| formula | space group | case | theory | remark | result |
|---|---|---|---|---|---|
| monoclinic HfO2 | - | hydrogen-nitrogen pair (H(i)–N(O)), 3-fold Hf-coordinated O site, mean distance 2.08 Å, total magnetic moment 1 μB for q = +1 and 0 μB for q = 0 | DFT (r2SCAN) | one charge is never the lowest (negative U); from an extrapolated curve; such barriers missed their lab check, and real ones can be far lower | non-radiative electron-capture barrier by Marcus theory, starting from charge state +1 2.06 eV |
| diamond cubic Si | Fd-3m | oxygen-selenium pair (O(i)–Se(Si)), spin-polarized, total moment 1 μB at charge state +1 and 0 μB at charge state 0 | hybrid DFT (HSE06) | such barriers missed their lab check, and real ones can be far lower | non-radiative electron-capture barrier by Marcus theory, starting from charge state +1 0.30 eV |
| 4H-SiC | P63mc | S on Si's site, on the quasi-cubic site of Si, net spin 1 μB at charge +1 and 0 μB at charge 0 | HISS | the same atoms are lower as another defect; such barriers missed their lab check, and real ones can be far lower | non-radiative electron-capture barrier by Marcus theory, starting from charge state +1 0.21 eV; ΔEb for hole capture, q = 0 (classical, from potential energy curves along the configuration coordinate) 2.37 eV; Marcus barrier height for hole trapping at the defect with charge 0 2.21 eV |
| α-Ge | - | gold at a substitutional site, spin-polarized, total moment 0 μB at charge state +1 and 1 μB at charge state 0 | hybrid DFT (HSE06) | the spin is unsure; such barriers missed their lab check, and real ones can be far lower | non-radiative electron-capture barrier by Marcus theory, starting from charge state +1 2.14 eV; Marcus barrier height for hole trapping at the defect with charge 0 0.00 eV |
| wurtzite GaN | - | nitrogen–gallium divacancy (V(N)–V(Ga)), spin-polarized, total moment 2 μB at charge state +2 and 1 μB at charge state +1 | hybrid DFT (HSE06) | the carrier changes its orbital on the way; such barriers missed their lab check, and real ones can be far lower | non-radiative electron-capture barrier by Marcus theory, starting from charge state +2 1.67 eV; ΔEb for hole capture, q = +1 (classical, from potential energy curves along the configuration coordinate) 0.08 eV; Marcus barrier height for hole trapping at the defect with charge +1 0.03 eV |
| monoclinic Ga2O3 | - | lithium dopant on a gallium site, 4-coordinate Ga site, mean Ga–O bond length 1.84 Å, spin-only moments 3 μB (charge +1) and 2 μB (charge 0), charge 0 in a higher-lying local minimum | HISS | the spin is unsure; the host also self-traps holes; such barriers missed their lab check, and real ones can be far lower | Marcus barrier height for hole trapping at the defect with charge 0 0.02 eV |
| monoclinic ZrO2 | - | sulfur dopant on an oxygen site, 3-fold Zr-coordinated O site, mean distance 2.09 Å, total magnetic moment 1 μB for q = +1 and 0 μB for q = 0 | HISS | it has rearranged away from the named sites; one charge is never the lowest (negative U); such barriers missed their lab check, and real ones can be far lower | non-radiative electron-capture barrier by Marcus theory, starting from charge state +1 1.36 eV |
| β-Si3N4 | P63/m | interstitial N, net spin 1 μB at charge +2 and 0 μB at charge +1 | HISS | from an extrapolated curve; such barriers missed their lab check, and real ones can be far lower | Marcus barrier height for hole trapping at the defect with charge +1 0.13 eV |
| α-quartz SiO2 | - | hydrogen-arsenic pair (H(i)–As(Si)), spin-polarized, total moment 0 μB at charge state 0 and 1 μB at charge state -1 | HISS | it has rearranged away from the named sites; one charge is never the lowest (negative U); one vibration describes it poorly; from an extrapolated curve; such barriers missed their lab check, and real ones can be far lower | non-radiative electron-capture barrier by Marcus theory, starting from charge state 0 0.30 eV; Marcus barrier height for hole trapping at the defect with charge -1 2.29 eV |
| zinc-blende SiGe | F-43m | vacancy of Si next to a vacancy of Si, an ordered alloy, net spin 1 μB at charge +1 and 0 μB at charge 0 | HISS | the same atoms are lower as another defect; it has rearranged away from the named sites; the spin is unsure; may be a broken-symmetry spin state; such barriers missed their lab check, and real ones can be far lower | non-radiative electron-capture barrier by Marcus theory, starting from charge state +1 1.61 eV; ΔEb for hole capture, q = 0 (classical, from potential energy curves along the configuration coordinate) 0.03 eV; Marcus barrier height for hole trapping at the defect with charge 0 0.00 eV |
| sinoite (Si2N2O) | - | aluminum dopant on a silicon site, spin-polarized, total moment 2 μB at charge state +1 and 1 μB at charge state 0 | HISS | from an extrapolated curve; such barriers missed their lab check, and real ones can be far lower | Marcus barrier height for hole trapping at the defect with charge 0 0.10 eV |
| bixbyite In2O3 | Ia-3 | indium vacancy, 6-fold O-coordinated In site, mean distance 2.19 Å, total magnetic moment 2 μB for q = +1 and 1 μB for q = 0 | DD-r2SCAN | the same atoms are lower as another defect; the host also self-traps holes; such barriers missed their lab check, and real ones can be far lower | Marcus barrier height for hole trapping at the defect with charge 0 0.02 eV |
| wurtzite AlN | P63mc | silicon dopant on an aluminum site, spin-polarized, total moment 1 μB at charge state 0 and 0 μB at charge state -1 | DFT (r2SCAN) | one charge is never the lowest (negative U); from an extrapolated curve; such barriers missed their lab check, and real ones can be far lower | non-radiative electron-capture barrier by Marcus theory, starting from charge state 0 0.37 eV; Marcus barrier height for hole trapping at the defect with charge -1 1.76 eV |